Simulation summary

Q: What does HSE06 give for Sb-site Rh in orthorhombic Sb2Se3 (space group Pnma) (on the 4c site with 5 Se neighbours at a mean 2.84 Å) (remark: less sure for a partly filled d or f shell)?
A: The ε(−1/0) − Ev is 1.12 eV and the Ec − ε(−1/0) is 0.32 eV.